| crystal | functional | remark | 0 K thermochemical limit for the reaction [eV] |
|---|---|---|---|
| reaction GaH3(AsH3)(g) + e⁻ → GaH2(AsH3)⁺(g) + H(g) + 2e⁻ | r2SCAN-D4//ωB97X-D3(BJ) | not checked against measurements | 9.42 |